First-principles data

[spin-polarised G0W0 from r2SCAN] Cu(BF₄)F₂ (#12), start: r²SCAN: energy of the lowest unoccupied d state above the CBM (G0W0 from r2SCAN) = 0.00 eV